Computed values

r2SCAN+rVV10 predicts that hexagonal Ti₂GaC(0001) deposited on tetragonal tellurium dioxide (100) (remark: this method failed a lab check: work of separation) has a work of separation of 5.76 J/m2.

r2SCAN+rVV10 gives R-3m Bi3Se4(0001) on P63/mmc Ti2GaC(0001) a work of separation of 1.18 J/m2, a shortest nearest-neighbour distance across the interface of 2.40 Å and a contact potential difference Φ(Bi₃Se₄) − Φ(Ti₂GaC) of -0.16 eV.